Simulation summary

Formula, Symmetry, System, Method, DOS within ~0.4 eV of EF [states/eV per atom], Electron spin polarization in an energy window around EF [%], max. atomic spin moment ms [Bohr magnetons]
MnFeCoPd, "Pmm2, orthorhombic", constrained to the MnFeCoNi lattice, SCAN, 0.705, -2.14, 3.121